Simulation summary

We ran DFT (r2SCAN) on a (11-20) slab of BaHfAs2 [R-3m] (6.0 Å slab) and found that its average nearest-neighbour interatomic distance is 2.788 angstrom, its z_max − z_min of the slab's atomic positions is 4.820 angstrom and its separation of the closest pair of atoms is 2.593 angstrom. When a film with its surfaces parallel to the (001) planes of WMoIrAg (thickness ≈ 10 Å, indices referred to the ordered cell, Nb substituted for the outermost Mo) is calculated with DFT-PBEsol, the average nearest-neighbour interatomic distance is 2.725 angstrom, the thickness between the outermost atoms is 7.989 angstrom and the nearest-neighbor distance between a substituted site and the rest of the film is 2.713 angstrom. When a (010) slab of Zr2TiRuN4 [P21/m] (4.8 Å slab) is calculated with DFT (r2SCAN), the average nearest-neighbour interatomic distance is 1.985 angstrom, the z_max − z_min of the slab's atomic positions is 3.433 angstrom and the separation of the closest pair of atoms is 1.830 angstrom. We ran DFT (r2SCAN) on a (101) slab of La3V2N6 [I4/mmm] (7.6 Å slab) and found that its average nearest-neighbour interatomic distance is 2.019 angstrom, its z_max − z_min of the slab's atomic positions is 7.194 angstrom and its separation of the closest pair of atoms is 1.758 angstrom. When a two-dimensional crystal of HfTe [P4/nmm] (1-layer slab) is calculated with r2SCAN+D3(BJ), the average nearest-neighbour interatomic distance is 2.941 angstrom, the thickness between the outermost atoms is 4.380 angstrom and the length of lattice vector a is 3.699 angstrom. We ran DFT (r2SCAN) on a (010) slab of ScNbP [Pnma] (5.3 Å slab) and found that its average nearest-neighbour interatomic distance is 2.601 angstrom, its z_max − z_min of the slab's atomic positions is 3.626 angstrom and its separation of the closest pair of atoms is 2.523 angstrom. We ran DFT-PBEsol on a film with its surfaces parallel to the (101) planes of Ca4PtAu (approximately 12 Å thick, {111} in cubic notation, with magnesium replacing the outermost calcium) and found that its average nearest-neighbour interatomic distance is 2.909 angstrom, its thickness between the outermost atoms is 9.202 angstrom and its nearest-neighbor distance between a substituted site and the rest of the film is 2.794 angstrom. When a sheet of TaNbAgS4 [P3m1] (1 layer) is calculated with r2SCAN+D3(BJ), the average nearest-neighbour interatomic distance is 2.446 angstrom, the thickness between the outermost atoms is 10.36 angstrom and the length of lattice vector a is 3.359 angstrom.